Computed values

compound; symmetry; system; functional; cell volume per atom [Å³ per atom]
WPd₆Ga; P4/mmm; (100)-plane biaxial strain: +2%; PBEsol; 14.8